Simulation summary

Ti3Sb (Pm-3m, no. 221) by rev-vdW-DF2 -> formation energy per atom -0.35 eV per atom